Simulation summary

## Al4GeO8(001) [#12], 22.8 Å film
DFT (PBE) results
specific surface energy: 1.40 J/m^2

## HgLiTe [Pnma], (100) surface, 7.8 Å film
DFT (r2SCAN) results
remark: doubtful: it includes the strain energy of another functional's geometry
specific surface energy: 0.27 J/m^2

## rock-salt NiO(110), 8.6 Å film
rigid-ion Morse (force field) results
specific surface energy: 2.07 J/m^2

## Mg2Zn2S3Se(11-20) [#156], 7.9 Å film
DFT (PBEsol) results
specific surface energy: 0.50 J/m^2

## AuPb2Sn2 [Aea2], (100) surface, 6.9 Å film
DFT (PBE) results
specific surface energy: 0.40 J/m^2

## Sc5InN6 [C2/m], (100) surface, 13.7 Å film
DFT (PBE) results
specific surface energy: 1.17 J/m^2

## HfVO4(010) [#65], 13.3 Å film
PET-OMat-S (machine-learned potential) results
specific surface energy: 0.76 J/m^2

## Ta2NbIr(110) [#225], 4.5 Å film
PET-OMAD-S (machine-learned potential) results
specific surface energy: 2.35 J/m^2

## PtAu(11-20) [#166], 8.4 Å film
DFT (PBEsol) results
specific surface energy: 1.84 J/m^2

## Ni3In2Bi2 [C2/m], (001) surface, 15.4 Å film
PET-OMat-S (machine-learned potential) results
specific surface energy: 0.68 J/m^2

## Cd2ZnTe3(110) [#36], 8.8 Å film
DFT (PBEsol) results
specific surface energy: 0.25 J/m^2

## alumotantite (AlTaO4), (010) surface plane, 11.3 Å film
SevenNet-0+D3(BJ) (machine-learned potential) results
specific surface energy: 1.46 J/m^2

## GaAlNAs(11-20) [#160], 3.6 Å film
DFT (PBE) results
specific surface energy: 0.16 J/m^2

## ScAl2In3N6(010) [#12], 14.1 Å film
PET-MAD-S 1.6 (machine-learned potential) results
specific surface energy: 2.36 J/m^2

## Sc2InN3(100) [#11], 16.6 Å film
PET-MAD-S 1.6+D3(BJ) (machine-learned potential) results
specific surface energy: 2.98 J/m^2

## Zr2Si(101) [#140], 6.2 Å film
RPBE results
remark: doubtful: it includes the strain energy of another functional's geometry
specific surface energy: 1.92 J/m^2